Computed values

r²SCAN predicts that C bound to the Ta vacancy in hexagonal tantalum(III) nitride (P-6m2) (C next to 1 N, host N displaced off the lattice sites) has a nearest C–N separation of 1.35 Å, a d(C–V_N) with the vacancy at the nearest ideal N site of 0.11 Å and a shortest C–V_Ta distance of 2.3 Å.